DFT results

Formula; Symmetry; Method; Result
CoGa4RhSc2; Amm2, #38; r2SCAN meta-GGA; worst-axis ρ_0λ 20.8 ×10⁻¹⁶ Ω m²
AgMgSe2; P4/mmm, #123; r2SCAN meta-GGA; worst-axis ρ_0λ 17.2 ×10⁻¹⁶ Ω m²
Ag9Al2In; P4/mmm, #123; r2SCAN meta-GGA; worst-axis ρ_0λ 10.2 ×10⁻¹⁶ Ω m²
FePtRh2; P4/mmm, #123; r2SCAN meta-GGA; "worst-axis ρ_0λ 8.87 ×10⁻¹⁶ Ω m²; degree of spin polarization of the current 28 %"